Calculated properties

Sc3FeGa3Ge2 in P-62m, +2% biaxial strain in the (10-10) plane; GGA-PBEsol; electronic DOS in a window of about ±0.2 eV centered on the Fermi energy: 0.360 states/eV per atom; strain-induced change in total energy: 8.140 meV per atom; average in-plane normal stress (+ tensile, − compressive): 3.875 GPa